orthorhombic Sc3Te4 (Cmmm), Cl_Te center (5-fold site), 1 in 16
functional: SG4
average DOS within approximately ±0.4 eV of the Fermi level: 0.452 states/eV per atom